| Compound | Space group | Functional | Formation energy per atom [eV per atom] |
|---|---|---|---|
| RuAl3 | P-3m1 | PET-OMat-S (machine-learned potential) | -0.22 |